With r2SCAN shifted to the HSE06 gap, we obtain for CsRbNbF6 [P-31c] a refractive index n (λ → ∞) of 1.46, an electronic part of the relative permittivity (εel) of 2.14, a refractive index n (λ = 589 nm) of 1.47, a long-wavelength birefringence of 0.012, a birefringence value (Δn) at λ = 589 nm of 0.013 and an absorption threshold for vertical transitions at α = 1 μm⁻¹ of 5.39 eV.
With r2SCAN+rVV10 shifted to the HSE06 gap, we obtain for K2NaScAs2 [Ibam] a refractive index n (λ → ∞) of 2.41, an electronic part of the relative permittivity (εel) of 5.79, a refractive index n (λ = 589 nm) of 2.77, a long-wavelength birefringence of 0.196, a birefringence value (Δn) at λ = 589 nm of 0.404 and an absorption threshold for vertical transitions at α = 1 μm⁻¹ of 2.38 eV.